Simulation summary

According to DFT (r2SCAN), a Ga atom (bonded to 5 O; 2.66 Å from the defect) at interstitial H (charge +1; as a hydroxyl; nearest metals Ga at 2.3 Å, Ga at 2.7 Å, In at 2.8 Å, Zn at 2.9 Å and In at 3.0 Å) in amorphous InGaZnO4 generated with a cooling rate of 3 K/ps (remark: not checked against measurements; a learned potential made the glass; includes a lasting rearrangement of the glass; without the cell's charged background, about 0.2 eV higher per unit of positive charge; with the core hole its sign may differ) has an initial-state contribution to the Ga 1s binding energy shift from the average over Ga atoms in the defect-free film of -0.47 eV and a Ga 1s BE shift (initial state only, same atom, defective minus pristine) of -0.35 eV.